We ran DFT-r2SCAN on Ta3CoAl2C (space group Fd-3m) and found that its imaginary part of the interband dielectric function at 0.5 eV is 66, its imaginary part of the interband dielectric function at 0.75 eV is 62, its imaginary part of the interband dielectric function at 1 eV is 38, its imaginary part of the interband dielectric function at 1.25 eV is 23, its imaginary part of the interband dielectric function at 1.5 eV is 26 and its imaginary part of the interband dielectric function at 2 eV is 24.
We ran DFT-r2SCAN on Ti2MoMn (space group P4/mmm) and found that its imaginary part of the interband dielectric function at 3 eV is 19 and its imaginary part of the interband dielectric function at 5 eV is 12.
When NbW5 (space group Cmmm) is calculated with DFT-r2SCAN, the imaginary part of the interband dielectric function at 3 eV is 20 and the imaginary part of the interband dielectric function at 5 eV is 21.
We ran DFT-r2SCAN on Y2PdPt3In2 (space group P3m1) and found that its imaginary part of the interband dielectric function at 0.5 eV is 95, its imaginary part of the interband dielectric function at 0.75 eV is 48, its imaginary part of the interband dielectric function at 1 eV is 26, its imaginary part of the interband dielectric function at 1.25 eV is 23, its imaginary part of the interband dielectric function at 1.5 eV is 14 and its imaginary part of the interband dielectric function at 2 eV is 11.
When Y2Cu4GeSi3 (space group P-4m2) is calculated with DFT-r2SCAN, the imaginary part of the interband dielectric function at 3 eV is 14 and the imaginary part of the interband dielectric function at 5 eV is 9.1.
When Ti2TaCo (space group P4/mmm) is calculated with DFT-r2SCAN, the imaginary part of the interband dielectric function at 3 eV is 22 and the imaginary part of the interband dielectric function at 5 eV is 12.
We ran DFT-r2SCAN on HfRuP (space group Pnma) and found that its imaginary part of the interband dielectric function at 3 eV is 17 and its imaginary part of the interband dielectric function at 5 eV is 11.
We ran r2SCAN+rVV10 on La2YAs3 (space group P-3m1) and found that its imaginary part of the interband dielectric function at 0.5 eV is 2.9, its imaginary part of the interband dielectric function at 0.75 eV is 9.8, its imaginary part of the interband dielectric function at 1 eV is 9.9, its imaginary part of the interband dielectric function at 1.25 eV is 9.4, its imaginary part of the interband dielectric function at 1.5 eV is 9.3 and its imaginary part of the interband dielectric function at 2 eV is 9.3.
When La2Bi2O7 (space group Fd-3m) is calculated with DFT-r2SCAN, the imaginary part of the interband dielectric function at 0.5 eV is 1.9, the imaginary part of the interband dielectric function at 0.75 eV is 0.32, the imaginary part of the interband dielectric function at 1 eV is 0.03, the imaginary part of the interband dielectric function at 1.25 eV is 0.00, the imaginary part of the interband dielectric function at 1.5 eV is 0.00 and the imaginary part of the interband dielectric function at 2 eV is 0.00.
We ran DFT-r2SCAN on SrZnGe (space group P63/mmc) and found that its imaginary part of the interband dielectric function at 3 eV is 9.0 and its imaginary part of the interband dielectric function at 5 eV is 6.6.
When Ca2Ag2In (space group Immm) is calculated with DFT-r2SCAN, the imaginary part of the interband dielectric function at 0.5 eV is 55, the imaginary part of the interband dielectric function at 0.75 eV is 66, the imaginary part of the interband dielectric function at 1 eV is 41, the imaginary part of the interband dielectric function at 1.25 eV is 41, the imaginary part of the interband dielectric function at 1.5 eV is 20 and the imaginary part of the interband dielectric function at 2 eV is 8.8.
We ran DFT-r2SCAN on NbFe4Ni (space group F-43m) and found that its imaginary part of the interband dielectric function at 0.5 eV is 114, its imaginary part of the interband dielectric function at 0.75 eV is 68, its imaginary part of the interband dielectric function at 1 eV is 51, its imaginary part of the interband dielectric function at 1.25 eV is 41, its imaginary part of the interband dielectric function at 1.5 eV is 40 and its imaginary part of the interband dielectric function at 2 eV is 30.
We ran DFT-r2SCAN on Ca2PtZn7 (space group P-4m2) and found that its imaginary part of the interband dielectric function at 0.5 eV is 126, its imaginary part of the interband dielectric function at 0.75 eV is 88, its imaginary part of the interband dielectric function at 1 eV is 39, its imaginary part of the interband dielectric function at 1.25 eV is 24, its imaginary part of the interband dielectric function at 1.5 eV is 20 and its imaginary part of the interband dielectric function at 2 eV is 8.4.
When Sc2Zr3 (space group R-3m) is calculated with DFT-r2SCAN, the imaginary part of the interband dielectric function at 0.5 eV is 89, the imaginary part of the interband dielectric function at 0.75 eV is 58, the imaginary part of the interband dielectric function at 1 eV is 37, the imaginary part of the interband dielectric function at 1.25 eV is 30, the imaginary part of the interband dielectric function at 1.5 eV is 21 and the imaginary part of the interband dielectric function at 2 eV is 16.
When ordered BaIn0.5Ga3.5 (space group P-4m2) is calculated with DFT-r2SCAN, the imaginary part of the interband dielectric function at 0.5 eV is 51, the imaginary part of the interband dielectric function at 0.75 eV is 35, the imaginary part of the interband dielectric function at 1 eV is 21, the imaginary part of the interband dielectric function at 1.25 eV is 25, the imaginary part of the interband dielectric function at 1.5 eV is 27 and the imaginary part of the interband dielectric function at 2 eV is 26.
When Nb4AuInC2 (space group P-6m2) is calculated with DFT-r2SCAN, the imaginary part of the interband dielectric function at 3 eV is 17 and the imaginary part of the interband dielectric function at 5 eV is 11.